1. hexagonal B₇₂Mg₃₅Th in P6/mmm: r2SCAN (remark: metallic, and in good metals electrons carry most of the heat) Debye mean of the sound speeds 6.96 km/s, highest sound speed in any direction 12.17 km/s, lowest sound speed in any direction 4.97 km/s, acoustic impedance of a polycrystal 30.6 MRayl, least lattice thermal conductivity at 300 K by Cahill's model 1.72 W/(m K)
2. Na2Ti4O9 in P-3c1: r2SCAN+rVV10 Debye mean of the sound speeds 4.19 km/s, highest sound speed in any direction 8.04 km/s, lowest sound speed in any direction 3.34 km/s, acoustic impedance of a polycrystal 26.6 MRayl, least lattice thermal conductivity at 300 K by Cahill's model 1.29 W/(m K)
3. Nb6AgBi in Cmcm: r2SCAN (remark: metallic, and in good metals electrons carry most of the heat) Debye mean of the sound speeds 1.79 km/s, highest sound speed in any direction 4.65 km/s, lowest sound speed in any direction 1.03 km/s, acoustic impedance of a polycrystal 35.9 MRayl, least lattice thermal conductivity at 300 K by Cahill's model 0.52 W/(m K)
4. hexagonal InLi₂ in P6/mmm: r2SCAN (remark: metallic, and in good metals electrons carry most of the heat) Debye mean of the sound speeds 2.85 km/s, highest sound speed in any direction 5.19 km/s, lowest sound speed in any direction 2.42 km/s, acoustic impedance of a polycrystal 16.0 MRayl, least lattice thermal conductivity at 300 K by Cahill's model 0.70 W/(m K)
5. orthorhombic Si₂W in Fddd: r2SCAN (remark: metallic, and in good metals electrons carry most of the heat) Debye mean of the sound speeds 4.85 km/s, highest sound speed in any direction 7.49 km/s, lowest sound speed in any direction 4.03 km/s, acoustic impedance of a polycrystal 70.0 MRayl, least lattice thermal conductivity at 300 K by Cahill's model 1.26 W/(m K)
6. triclinic CrN₃₃O₁₅Zr₃₁ in P1: r2SCAN Debye mean of the sound speeds 4.55 km/s, highest sound speed in any direction 7.81 km/s, lowest sound speed in any direction 3.80 km/s, acoustic impedance of a polycrystal 43.5 MRayl, least lattice thermal conductivity at 300 K by Cahill's model 1.25 W/(m K)
7. hexagonal Ag₂AlHf₄N₂ in P6₃/mmc: r2SCAN (remark: metallic, and in good metals electrons carry most of the heat) Debye mean of the sound speeds 2.90 km/s, highest sound speed in any direction 4.80 km/s, lowest sound speed in any direction 2.50 km/s, acoustic impedance of a polycrystal 53.1 MRayl, least lattice thermal conductivity at 300 K by Cahill's model 0.79 W/(m K)
8. K4IrAgSn9 in Fmm2: r2SCAN+rVV10 Debye mean of the sound speeds 1.11 km/s, highest sound speed in any direction 2.85 km/s, lowest sound speed in any direction 0.70 km/s, acoustic impedance of a polycrystal 10.4 MRayl, least lattice thermal conductivity at 300 K by Cahill's model 0.22 W/(m K)
9. orthorhombic GaIn₅Pt₃Rb in Pmmn: r2SCAN+rVV10 (remark: metallic, and in good metals electrons carry most of the heat) Debye mean of the sound speeds 1.50 km/s, highest sound speed in any direction 3.40 km/s, lowest sound speed in any direction 1.07 km/s, acoustic impedance of a polycrystal 24.4 MRayl, least lattice thermal conductivity at 300 K by Cahill's model 0.36 W/(m K)
10. orthorhombic AsCsS₅Se in Pmn2₁: r2SCAN+rVV10 Debye mean of the sound speeds 1.21 km/s, highest sound speed in any direction 2.53 km/s, lowest sound speed in any direction 0.58 km/s, acoustic impedance of a polycrystal 7.4 MRayl, least lattice thermal conductivity at 300 K by Cahill's model 0.26 W/(m K)
11. X1-Lu₂O₅Si: r2SCAN+rVV10 Debye mean of the sound speeds 2.85 km/s, highest sound speed in any direction 6.20 km/s, lowest sound speed in any direction 1.46 km/s, acoustic impedance of a polycrystal 39.7 MRayl, least lattice thermal conductivity at 300 K by Cahill's model 0.97 W/(m K)
12. orthorhombic AsB₃O₆ in P2₁2₁2₁: r2SCAN+rVV10 Debye mean of the sound speeds 2.62 km/s, highest sound speed in any direction 4.90 km/s, lowest sound speed in any direction 1.85 km/s, acoustic impedance of a polycrystal 10.0 MRayl, least lattice thermal conductivity at 300 K by Cahill's model 0.83 W/(m K)